Crystal	Space group	Theory	Result	measured
NiV3Sb4	Cmcm	r2SCAN	theoretical density 7.22 g/cm³; decomposition energy (negative if stable) 45 meV per atom; E_coh 3.83 eV per atom; total DOS at the Fermi energy 0.10 per eV per atom	-
CoRbO2	Pca21	r²SCAN+U	theoretical density 4.37 g/cm³; decomposition energy (negative if stable) 35 meV per atom	CoRbO2 (orthorhombic, Pbca): density 4.46 g/cm³ (powder, directly measured, not X-ray density)
iron(II) titanate	Pna21	r²SCAN+U	theoretical density 4.93 g/cm³	FeTiO3 (ilmenite, R-3): density 4.788 g/cm³
Ni3Mg2O8	C2/m	r²SCAN+U	theoretical density 4.68 g/cm³	-
β-NaFeO2-type lithium thiogallate	-	r²SCAN+D4	theoretical density 2.96 g/cm³; decomposition energy (negative if stable) -115 meV per atom	density 2.94 g/cm³ (calculated X-ray density)
Ga2Be5Te8	I-4m2	r2SCAN	theoretical density 5.23 g/cm³; decomposition energy (negative if stable) 27 meV per atom; E_coh 3.28 eV per atom	-
AgSc5Li2	P-6m2	PBE	theoretical density 3.18 g/cm³; decomposition energy (negative if stable) 100 meV per atom; E_coh 3.27 eV per atom; total DOS at the Fermi energy 1.14 per eV per atom	-
Cs2S	P42/mnm	PBE	theoretical density 2.95 g/cm³; E_coh 2.44 eV per atom	Cs2S (Pnma): density 4.15 g/cm³ (pycnometric), cohesive energy 2.74 eV per atom (heats of formation)